Calculated properties

When calcium bismuth bromide (Ca2BiBr) (R-3m) (under uniaxial strain of +2% in the [0001] direction, other dimensions fixed) is calculated with MN15, the calculated bandgap is 1.8 eV.
We ran HISS+SOC on barium lanthanum yttrium oxide (Ba3LaY3O9) (R3) and found that its calculated bandgap is 5.7 eV.
When tantalum tungsten oxide (Ta2WO8) (Cm) (biaxially strained by +2.25% in the (001) plane) is calculated with HISS, the calculated bandgap is 3.3 eV.
We ran hybrid DFT (HSE06) on zinc cadmium tin oxide (ZnCdSn3O8) (Cm) (+1.5% [010] uniaxial strain) and found that its calculated bandgap is 3.0 eV.